We ran r2SCAN+rVV10 on the etch step *Al + *OH + HBr(g) → *Al-Br + H2O(g) (HBr turning OH into H2O) on hydroxylated α-Al2O3(0001) surface (15.3 bridging OH/nm²) (1.37 nm² surface cell) and found that its Al-Br distance in the product between the atoms that were meant to bond is 4.15 Å.